α-cristobalite SiO₂ (101) with silanol number α_OH = 4.9 nm⁻² (single silanols), C atom (in CH3O3S; bonded to 3 H and S) of the adsorbed product of the step OH* + MeSO3H → O3SMe* + H2O, coverage 0.61 × 10¹⁴ cm⁻² by r²SCAN ΔSCF on r²SCAN+rVV10 geometries (remark: its lab check passed, but had no case like this; the product may have lower forms) -> C 1s core-level binding energy (CLBE, from the surface's pre-adsorption vacuum level, aligned to one measured peak) 291.78 eV
Ru(0001), with a quarter layer of O in hcp hollows (2×2), C atom (bonded to H, C and S, and to O of the surface) of intact adsorbed thiophene, coverage 0.99 per nm² by PBEsol ΔSCF on r²SCAN+rVV10 geometries (remark: its lab check passed, but had no case like this; partly dissociated, with a bond stretched by over 18%; a bond of the surface opens) -> C 1s XPS peak position on a Fermi-referenced binding-energy scale calibrated with one measured line 285.70 eV
bare Si(100), with buckled dimers (p(2×2)), C atom (bonded to H and 2 C, and to Si of the surface; one of 2 alike) of intact adsorbed benzotriazole, coverage 0.85 per nm² by HSE06 ΔSCF on r²SCAN+rVV10 geometries (remark: its lab check passed, but had no case like this) -> C 1s core-level binding energy (CLBE, from the surface's pre-adsorption vacuum level, aligned to one measured peak) 289.94 eV
aminated (001)-oriented monoclinic HfO₂ with surface densities of 3.8 nm⁻² for bridging NH₂ and 3.8 nm⁻² for bridging OH, C atom (in C2H3O2; bonded to 2 O and C) of reacted acetic acid (split into C2H3O2 (on Hf) and H (on N)), coverage 0.95 × 10¹⁴ cm⁻² by r²SCAN ΔSCF on r²SCAN+rVV10 geometries (remark: its lab check passed, but had no case like this; the surface is metastable, as it has a lower form; other products may be lower; less sure, as electrons probably drifted into a level that the hole pulls down) -> C 1s core-level binding energy (CLBE, from the surface's pre-adsorption vacuum level, aligned to one measured peak) 293.16 eV